crystal; symmetry; system; method; largest shift of a host atom [Å]
rocksalt InN; No. 225; neutral Oᵢ, calculated in a cell of 32 atoms; PBEsol; 0.678
ordered Sn₀.₅Si₀.₅O₂; No. 65; neutral v_O (3-fold site), calculated in a cell of 24 atoms; PBEsol; 0.239
Ge₃C; No. 186; neutral v_Ge (next to 1 C), calculated in a cell of 32 atoms; PBEsol; 0.527
PtAu; No. 166; neutral Nᵢ, calculated in a cell of 32 atoms; r2SCAN; 0.249